- ordered PbTe₀.₅S₀.₅ (No. 123), (110)-oriented surface, 6.3 Å thick: rev-vdW-DF2 electron affinity 3.67 eV
- InGa₅S₆, atomically thin sheet: HSE06@PBE (remark: doubtful) electron affinity 3.75 eV
- ScAl3O6 (R3), neutral Al vacancy (site 3 of 3), 40-atom cell: PBEsol net spin moment of the cell 3 μB, largest spin moment on one atom 0.361 μB
- FeTeS (Pmn21): revTPSS (remark: doubtful: it includes the strain energy of another functional's geometry) energy of formation -0.29 eV/atom
- SrHfSb₂ (No. 166), neutral Sb vacancy, 28-atom supercell: r2SCAN+rVV10 density of states within about 0.4 eV of the Fermi level 0.341 states/eV per atom
- InGaAsSb (P3m1), (11-20) surface, 8.7 Å film: PBE+D3 electron affinity 3.96 eV
- Fe₂PCl (No. 99), atomically thin sheet, 1 monolayer: rev-vdW-DF2 density of states within about 0.2 eV of the Fermi level 0.743 states/eV per atom, spin polarisation near the Fermi level -2.55 %, largest spin moment on one atom 2.182 μB
- cubic cadmium sulfide (No. 216), (110)-oriented surface, 10.3 Å thick: HSE06@PBE ionization energy 6.61 eV; vs lab value: CdS (phase not stated): ionisation energy 6.7 eV (single crystal, (110) face, 1x1 surface)